DFT results

compound  symmetry  theory  onset of direct absorption at 1 per μm [eV]  calculated onset above band gap [eV]  onset of direct absorption at 10 per μm [eV]  direct absorption at 589 nm [per μm]  efficiency of an ideal solar cell 0.5 μm thick by direct absorption [%]
Li$_4$CoPdO$_6$  No. 5  r²SCAN+U shifted to the HSE06 gap  2.90  0.17  2.97  0.00  5.8
RbAcW$_2$O$_8$  No. 12  r²SCAN shifted to the HSE06 gap  5.39  0.11  5.57  0.00  0.0